Calculated properties

When tetragonal ZnGa2SiAs4 (space group I-42m) is calculated with SevenNet-0+D3(BJ) (machine-learned potential), the bulk modulus K is 64 GPa.